Simulation summary

ωB97M-V/SMD//B3LYP-D4 run on cleavage of the Si–N bond of SiF2-NH in cyclic SiF2NH(SiH2NH)3, a cluster model for silicon nitride, by aqueous HF2⁻, 3 further explicit waters, etchant at 1 mol/L, associative path (remark: this method missed its lab check) finished: electronic energy change from the separated reactants to the third transition state, in which a new Si–O bond is formed = -54.1 kJ/mol, ΔE_elec of adduct IM4 relative to the isolated reactants = -68.7 kJ/mol, electronic energy of the fourth transition state relative to the separated reactants (Si-N breaks and H transfer) = -56.9 kJ/mol, E_elec(PC) rel. to isolated reactants = -150.6 kJ/mol